MoO2Cl2 adsorbed on bare tetragonal W2N(001), of the β-Mo2N type, coverage 0.68 per nm², intact | vdW-DF2 (remark: the surface is metastable, as it has a lower form) | shortest bond from adsorbate O to surface W 1.98 Å